[PBEsol] MgGeN2 (P3m1, #156): E_form = -0.49 eV per atom